Simulation summary

Q: What does Meep, on r2SCAN with the gap of HSE06 give for Mn3ScO6 in Ibca?
A: The wire grid polariser extinction ratio (ER) at 193 nm is 34.3 dB and the wire-grid pass-axis transmission (193 nm) is 26 %.

Q: What does HSE06 hybrid DFT give for tetragonal CuGaSi2As4 in I-4, No. 82?
A: The HSE06 conduction-band complexity factor is 2, the HSE06 electron effective mass along the lightest direction is 0.17 m_0, the maximum eigenvalue of the electron effective mass tensor at the HSE06 level is 0.18 m_0, the minimum vertical separation between the two lowest conduction bands near the CBM (HSE06) is 0.80 eV, the assured N_v*K* for electrons (HSE06) is 2 and the assured m*_DOS,e (HSE06) is 0.28 m_0.

Q: What does r2SCAN, with independent particles give for tetragonal Ru4OsGa5Al5 in I4, No. 79?
A: The imaginary part of the film's refractive index at 365 nm is 2.52 and the film refractive index at 365 nm is 3.94.

Q: What does r2SCAN+rVV10 give for rhombohedral Bi3SbS6 in R-3m, No. 166?
A: The compression modulus is 36 GPa.

Task: estimate the r2SCAN+U result for triclinic Ca8Cr3RhV4O24 in P-1, No. 2.
Answer: volume per atom 11 Å3/atom

Q: What does r2SCAN meta-GGA give for rhombohedral LiPd2Cu2 in R-3m, No. 166?
A: The magnetic moment per atom is 0.0 μB/atom.

Q: What does Boltzmann equation in PET-MAD, on a structure that the potential relaxed and DFT didn't give for tetragonal Zn2PdO3 in P-4m2, No. 115 (temperature: 300)?
A: The off-diagonal fraction κ_OD/κ_L at room temperature (phonon Boltzmann transport, MLFF) is 0.73 %, the four-phonon scattering rate normalized to the total rate for heat-carrying phonons at room temperature (BTE with MLP force constants) is 10.9 %, the thermal-conductivity-weighted median phonon mean free path at room temperature from the BTE with a machine-learning interatomic potential is 77.5 nm, the a-axis lattice thermal conductivity at room temperature (BTE, machine-learned potential) is 34.17 W/m·K, the bb component of the lattice thermal conductivity tensor at room temperature (BTE with MLIP force constants) is 34.17 W/m·K and the MLIP-based BTE lattice thermal conductivity along c at room temperature is 20.38 W/m·K.

Q: What does r2SCAN+rVV10 give for hexagonal CsGdS2 in P6_3/mmc, No. 194?
A: The maximum local magnetic moment is 6.97 Bohr magnetons, the saturation magnetization is 0.00 T and the magnetic energy difference ΔE = E_other − E_FM (lowest-energy other order) is -2 meV per magnetic atom.

Q: What does r2SCAN meta-GGA give for hexagonal MoRe2B6 in P6_3/mmc, No. 194?
A: The ΔE_f is -0.4 eV atom⁻¹.

Task: estimate the r2SCAN meta-GGA result for trigonal Rh4AgIn5 in P3m1, No. 156.
Answer: volume per atom 19 Å3/atom

Q: What does HSE06 hybrid DFT give for Be2AlPSe2 in Cmc21?
A: The volume per atom is 18 Å3/atom.

Task: estimate the r2SCAN meta-GGA result for ZnWMoO6 in P42nm.
Answer: compression modulus 210 GPa